Within PBEsol, Cs4Ag2CuAuTe4 (space group Imm2) is found to have a mean distance from Cu to its 3 nearest neighbours of 2.624 Å.